DFT results

rigid-ion Morse (force field) run on Mg2TiGeO6 [R3], +1% isotropic strain within the (0001) plane finished: strain energy = 2.725 meV atom⁻¹, direction-averaged in-plane stress σip (positive for tension) = 4.210 GPa
PBE run on CoAg [R-3m] finished: DOS at EF = 0.949 states/eV per atom, mean magnitude of the group velocity on the Fermi surface = 3.647 10⁵ m/s, spin polarization near the Fermi level = -71.02 %, maximum site-projected spin moment = 1.825 μB
Vashishta (force field) run on moissanite-6H (SiC), initial structure: P63mc finished: relative energy vs. the R3m polymorph = -3.31 meV atom⁻¹
PBEsol run on BaCaMn2O6 [P4/mmm] (remark: not the ground state) finished: net magnetic moment μ = 0.6 μ_B/atom